Compound	Case	Method	Remark	Rhodium–hydrogen bond length [Å]	d_min(Rh–Rh) [Å]	Maximum Rh–Rh bond length [Å]
bare Rh(111) surface	surface Rh atom (bonded to H and 9 Rh; level with the adsorbate-free surface's top heavy atom; one of 4 alike) beside reacted SiH2Cl2 (split into Cl2Si (on Rh) and 2 × H (on Rh)), adsorbate coverage of 1.01 per nm²	r²SCAN+rVV10	other products may be lower	1.88	2.62	2.74